First-principles data

Q: What does PBE0 give for chalcopyrite CdSnAs2 in I-42d?
A: The C33 is 78.9 GPa, the C44 is 37.6 GPa and the C66 is 35.9 GPa.

Task: estimate the PBE+U result for skutterudite CeFe4P12.
Answer: C33 339 GPa, C44 124 GPa and C66 124 GPa

Q: What does BEEF-vdW give for β-FeB in Pnma?
A: The C33 is 446 GPa, the C44 is 199 GPa and the C66 is 184 GPa.

Q: What does BLYP give for CeAl2 in Fd-3m?
A: The C33 is 111 GPa, the C44 is 34.7 GPa and the C66 is 34.7 GPa.

Q: What does optB86b-vdW give for PrAlO3 in R-3c?
A: The C33 is 406 GPa, the C44 is 123 GPa and the C66 is 110 GPa.

Task: estimate the r²SCANh result for skutterudite iridium triarsenide.
Answer: C33 299 GPa, C44 97.4 GPa and C66 97.4 GPa

Q: What does rVV10 give for cubanite (CuFe2S3)?
A: The C33 is 99.1 GPa, the C44 is 25.1 GPa and the C66 is 17.0 GPa.

Experimentally, Ca3Fe2Si3O12 (Ia-3d) has a C44 of 85 GPa (andradite, garnet, single crystal, 298 K, 96 mol% andradite).
Q: What does rev-vdW-DF2 give for andradite garnet Ca3Fe2Si3O12?
A: The C33 is 260 GPa, the C44 is 75.1 GPa and the C66 is 75.1 GPa.

In experiments on FeAl2O4 (Fd-3m), the C44 is 133.5 GPa (hercynite, spinel, single crystal, 298 K).
Q: What does HSE06+D3 give for FeAl2O4 in Fd-3m (remark: D3 may have made this false; near a switch in D3)?
A: The C33 is 282 GPa, the C44 is 124 GPa and the C66 is 124 GPa.

Task: estimate the revTPSS result for Zr2InC MAX phase in P63/mmc.
Answer: C33 234 GPa, C44 80.7 GPa and C66 99.6 GPa

Task: estimate the vdW-DF-cx result for chromium germanium carbide MAX phase.
Answer: C33 358 GPa, C44 104 GPa and C66 82.1 GPa

Task: estimate the SCAN result for cyanospinel potassium tetracyanocadmate.
Answer: C33 23.5 GPa, C44 2.6 GPa and C66 2.6 GPa